DFT results

crystal, space group, theory, vibrational free energy F_vib at T = 50 K [meV/atom], vibrational free energy F_vib at T = 100 K [meV/atom], vibrational free energy F_vib at T = 200 K [meV/atom], vibrational free energy F_vib at T = 298 K [meV/atom], vibrational free energy F_vib at T = 600 K [meV/atom], vibrational free energy F_vib at T = 1000 K [meV/atom]
SrMgV(PO4)2, P-1, r2SCAN+U, 87, 86, 78, 64, -12, -164
Zr2Pd2GaBi, I-42d, DFT-r2SCAN, 27, 23, 2, -30, -171, -418
Gd2W4O15, P21/c, DFT-r2SCAN, 69, 66, 54, 33, -65, -250
NaNbO2, P63/mmc, DFT-r2SCAN, 68, 67, 61, 48, -28, -185
Mg2SiSe4, I-42m, r2SCAN+rVV10, 37, 32, 13, -16, -147, -379
Mn(H2PO4)2·2H2O, P21/c, r2SCAN+U+rVV10, 172, 171, 164, 153, 96, -22
W3MoSe8, P-6m2, r2SCAN+rVV10, 36, 33, 17, -9, -132, -354
Ag2Sc2TiS6, P-31m, DFT-r2SCAN, 35, 31, 13, -15, -145, -375
aluminogermanate sodalite Na4Al3Ge3O12I, -, DFT-r2SCAN, 72, 70, 59, 40, -51, -225
Y2FeO5, Pnma, r2SCAN+U, 62, 61, 52, 36, -52, -224
TaNiGa, F-43m, DFT-r2SCAN, 36, 34, 19, -7, -127, -345
InHfTaO6, P-31c, DFT-r2SCAN, 67, 65, 55, 39, -49, -219
calcium copper titanate, Im-3, DFT-r2SCAN, 66, 65, 58, 43, -39, -204
C2H5LiS, P21/c, r2SCAN+rVV10, 200, 199, 192, 181, 125, 12
scheelite-type hafnium silicate, -, DFT-r2SCAN, 89, 88, 82, 71, 4, -136
BaSm2PdO5, P4/mbm, DFT-r2SCAN, 51, 48, 35, 12, -96, -296